La2ScPdO6 in C2/m, N substituting for O (4-fold site), 1 in 18 by GGA-PBEsol -> ΔE_sub 3.57 eV
Ag3Ga2AlSeS5 in P1, no. 1 by HSE06 -> calculated band gap E_g 2.41 eV
Rb3AuSn4 in Pmmn, (100) surface, 14.1 Å film by LDA -> calculated band gap E_g 0.52 eV
Ba2CuO3 in Immm, no. 71 by HISS -> near-Fermi-level density of states (DOS, window half-width ≈ 0.4 eV) 0.085 states/eV per atom
NaSmTe2 in R-3m by HSE06 -> total magnetic moment per atom 1.25 μB/atom
TiCuGeSi(1 0 0) in P4/nmm, no. 129, 3.6 Å thin film by r²SCAN -> mean distance to the closest neighbouring atom 2.417 Å, slab thickness between the outermost nuclei 2.440 Å, shortest interatomic distance 2.314 Å
Ba2SrAlO in P4/mmm, no. 123 by HSE06 -> compression modulus 35 GPa
FrAuSe(1 0 0) in Cmcm, no. 63, 10.9 Å thin film by HSE06 -> valence band maximum below the vacuum level 4.44 eV
CuGeF6 in P-1, no. 2, neutral vacant F site (VF) (site 2 of 3), calculated in a cell of 32 atoms by r²SCAN -> net spin magnetic moment per cell 3 μ_B, highest spin magnetic moment among all atomic sites 0.695 μ_B
Sr2PdCu3Sn4 in P-4m2, no. 115, neutral vacant Cu site (VCu) (4-fold site), vs. pure elements, 30 atoms/cell by GGA-PBEsol -> E_f 0.52 eV
TiVSi4 in C2/m, no. 12, neutral vacant Si site (Va_Si) (next to 4 Si, 1 Ti and 3 V), vs. pure elements, 36 atoms/cell by GGA-PBEsol (remark: doubtful: it relaxed to a cell whose proportions differ from the given one's by over 8%) -> E_f 0.35 eV
Cu2HgSnTe4 in I-42m, no. 121, W-for-Cu substitution (WCu), 1/8 substitution by r²SCAN -> calculated highest occupied to lowest unoccupied eigenvalue gap 0.000 eV
Hf2AlC MAX phase by PET-OMAD-S (machine-learned potential) -> cell volume per atom 16.3 Å³ per atom
SrYBS4 in P21/m, Ge substituting for B, 1 in 4 by HSE06 -> ΔE_sub 2.32 eV
Mg3BeTe4 in P-43m, no. 215 by SevenNet-l3i5+D3(BJ) (machine-learned potential) -> highest Γ-point phonon frequency of the simulation cell 352.5 cm⁻¹, formation energy referenced to the F-43m phases of BeTe and MgTe 28.11 meV per atom
Cs2TcBr4I2 in I4/mmm, no. 139, neutral vacant I site (VI), calculated in a cell of 36 atoms by GGA-PBEsol (remark: doubtful: a missing or small moment may come from starting with too little spin, or none) -> near-Fermi-level density of states (DOS, window half-width ≈ 0.4 eV) 0.804 states/eV per atom
alpha-Sn in Fd-3m, W substituting for Sn, 1 in 32 by r²SCAN+rVV10 (remark: doubtful: a missing or small moment may come from starting with too little spin, or none) -> near-Fermi-level density of states (DOS, window half-width ≈ 0.4 eV) 0.232 states/eV per atom
Zr3PdCu2Al3 in P31m, no. 157 by LDA -> near-Fermi-level density of states (DOS, window half-width ≈ 0.4 eV) 0.579 states/eV per atom
K3InBr4(1 0 0) in I4/mmm, no. 139, 9.8 Å thin film by HSE06 -> calculated minimum vertical band gap 3.481 eV
NbGe in P213, (001) surface, 7.6 Å film by r²SCAN+SOC -> near-Fermi-level density of states (DOS, window half-width ≈ 0.2 eV) 0.566 states/eV per atom
FeAs4(0 0 1) in C2/m, no. 12, 9.3 Å thin film by MACE-MPA-0 (machine-learned potential) -> surface energy per unit area 0.93 J m⁻²
Sr2TaNbO6 in P4/mmm, no. 123, neutral vacant O site (VO) (next to 1 Nb and 1 Ta), calculated in a cell of 30 atoms by GGA-PBEsol -> near-Fermi-level density of states (DOS, window half-width ≈ 0.4 eV) 0.244 states/eV per atom
Co3SiGe3 in Cm, no. 8 by SevenNet-0 (machine-learned potential) -> ΔE_f -0.32 eV per atom
KMg2Cd2As3 in R-3m, no. 166, neutral vacant As site (VAs) (4-fold site), vs. pure elements, 32 atoms/cell by PET-OMat-S (machine-learned potential) -> E_f 1.71 eV
BaLa2RuO6 in R-3, no. 148, Eu-for-La substitution (EuLa), 1/8 substitution by HISS -> calculated largest eigenvalue gap in the neighborhood of the Fermi level 2.947 eV, calculated highest occupied to lowest unoccupied eigenvalue gap 2.947 eV, net spin magnetic moment per cell 14 μ_B, highest spin magnetic moment among all atomic sites 5.961 μ_B
chalcopyrite ZnGeAs2, Ta-for-Ge substitution (TaGe), 1/8 substitution by HSE06 (remark: doubtful) -> calculated largest eigenvalue gap in the neighborhood of the Fermi level 0.631 eV; vs experiment: undoped ZnGeAs2 (chalcopyrite, I-42d): band gap = 1.15 eV (300 K)
V3S5 in P1, no. 1 by r²SCAN (remark: doubtful) -> cell parameter a 5.574 Å, b 7.124 Å, unit cell dimension c 7.842 Å
La2CoPdC in P4/mmm, neutral Pd-on-Co antisite, 30-atom cell by r²SCAN -> near-Fermi-level density of states (DOS, window half-width ≈ 0.4 eV) 0.480 states/eV per atom
YScIrZn in F-43m, (110) surface, 4.7 Å film by HSE06 -> calculated band gap E_g 0.00 eV
Pt2CuAl3 in P-4m2, no. 115, Pb-for-Al substitution (PbAl) (next to 4 Pt), 1/12 substitution by r²SCAN -> ΔE_sub 2.02 eV
ScNi6Si6 in P-31m, no. 162 by GGA-PBEsol -> near-Fermi-level density of states (DOS, window half-width ≈ 0.4 eV) 0.528 states/eV per atom
scheelite-type SrCrO4(0 0 1), 9.2 Å thin film by HSE06 -> valence band maximum below the vacuum level 8.10 eV